DFT results

| formula | space group | theory | bulk modulus [GPa] | expt. |
|---|---|---|---|---|
| Sr4AgO6 | C2/c | DFT-r2SCAN | 95 | - |
| D023-ZrGa<sub>3</sub> | - | DFT-r2SCAN | 107 | - |
| Co<sub>15</sub>Cr(TeO<sub>3</sub>)<sub>8</sub>F<sub>16</sub> | P1, no. 1 | r²SCAN+U | 79 | - |
| MoSiN<sub>3</sub>H | R3m, no. 160 | r²SCAN+D4 | 125 | - |
| Ba<sub>5</sub>Sc<sub>2</sub>Nb<sub>3</sub>Te<sub>5</sub> | I4/mmm, no. 139 | DFT-PBEsol | 39 | - |
| Ba2La3Al2O9 | I4/mmm | DFT-r2SCAN | 131 | - |
| SrMg3Rh2 | P6/mmm | DFT-r2SCAN | 66 | - |
| Ni2N | P4/mmm | DFT-r2SCAN | 248 | - |
| Sr<sub>4</sub>NiPd<sub>3</sub>B<sub>4</sub>N<sub>4</sub> | Pccm, no. 49 | DFT-r2SCAN | 112 | - |
| CaNb<sub>2</sub>O<sub>4</sub> | Cmm2, no. 35 | DFT-r2SCAN | 167 | - |
| ordered ZnSe<sub>0.2</sub>S<sub>0.8</sub> | I-4m2, no. 119 | DFT-r2SCAN | 76 | - |
| BaSrZnTeO6 | P42/nnm | r²SCAN+rVV10 | 142 | - |
| Mg<sub>2</sub>WO<sub>5</sub> | Cmcm, no. 63 | DFT-r2SCAN | 133 | - |
| Mn<sub>2</sub>Ti<sub>2</sub>F<sub>15</sub> | P2<sub>1</sub>, no. 4 | r²SCAN+U+rVV10 | 15 | - |
| beta-magnesium molybdate | - | DFT-r2SCAN | 94 | - |
| K<sub>4</sub>Zn<sub>4</sub>H<sub>6</sub>Te<sub>3</sub> | Cmc2<sub>1</sub>, no. 36 | r²SCAN+rVV10 | 24 | - |
| monoclinic wolframite-type copper tungstate | - | r²SCAN+U | 151 | CuWO4 (P-1): bulk modulus = 139 GPa |
| KRhP<sub>2</sub>O<sub>7</sub> | P2<sub>1</sub>/c, no. 14 | r²SCAN+rVV10 | 71 | - |
| SiSbAs | Pbam | DFT-r2SCAN | 18 | - |
| ordered Sn<sub>0.5</sub>Ge<sub>0.5</sub>O<sub>2</sub> | P2/c, no. 13 | DFT-r2SCAN | 228 | - |
| Mg<sub>2</sub>Ni<sub>12</sub>P<sub>7</sub> | P-6, no. 174 | DFT-r2SCAN | 179 | - |
| Pb<sub>12</sub>O<sub>17</sub> | P1, no. 1 | DFT-r2SCAN | 39 | - |
| Pt<sub>5</sub>Cu | I4/mmm, no. 139 | DFT-r2SCAN | 255 | - |
| Ca<sub>2</sub>Mg<sub>2</sub>As<sub>2</sub>Se | R-3m, no. 166 | DFT-r2SCAN | 54 | - |